Calculated properties

HSE06 ΔSCF on r²SCAN geometries predicts that the point defect Cu_Zr in monoclinic O2Zr (charge -3, atom: Zr with 7 O at 1.95 to 2.32 Å, 4.1 Å from the defect) (remark: such values missed their lab check, which had only other elements) has a Zr 3d core-level shift relative to the perfect crystal of -0.88 eV. PBEsol ΔSCF on HSE06 geometries gives a Zr atom (bonded to 1 H at 1.97 Å and 7 O at 2.03 to 2.38 Å; bonded to the added H; 1.0 Å into the orthorhombic Hf0.5Zr0.5O2 from the interface) at interstitial H (charge -1; 1.1 Å into the orthorhombic Hf0.5Zr0.5O2 from the interface) in a stack of orthorhombic Hf0.5Zr0.5O2(100) on amorphous SiO2 (remark: atoms' shifts narrowly missed their lab check; one small model of the interface; the alloy is an ordered stand-in) a core-level Zr 3d binding-energy shift (relative to the mean line inside the orthorhombic Hf0.5Zr0.5O2 without the defect) of -0.61 eV, an initial-state part of the Zr 3d shift (relative to the mean line inside the orthorhombic Hf0.5Zr0.5O2 without the defect) of -0.61 eV and a final-state relaxation contribution to the Zr 3d binding energy shift relative to the average for atoms inside pristine orthorhombic Hf0.5Zr0.5O2 of 0.00 eV. PBEsol ΔSCF on r²SCAN geometries predicts that Va_O-Va_O in ordered Hf0.5Zr0.5O2 (No. 7) (polar orthorhombic phase, Hf and Zr in alternate (001) planes, charge 0, on the O site with 2 Hf at 2.12 to 2.24 Å and 2 Zr at 2.15 to 2.26 Å, atom: Zr with 5 O at 2.03 to 2.24 Å, 2.1 Å from the defect) (remark: such values missed their lab check, which had only other elements) has a Zr 3d core-level shift relative to the perfect crystal of -1.41 eV.